DFT results

Pt2In3Al (space group Cmmm), (010) surface, 12.5 Å film
functional: DFT (PBEsol)
average distance from each atom to its closest neighbor: 2.620 Å
extent of the slab's atomic coordinates along the surface normal: 11.66 Å
shortest interatomic distance d_min: 2.535 Å

Pb2GeSi9C12 (space group P3m1)
functional: DFT (PBEsol)
average electron effective mass: 0.69 m₀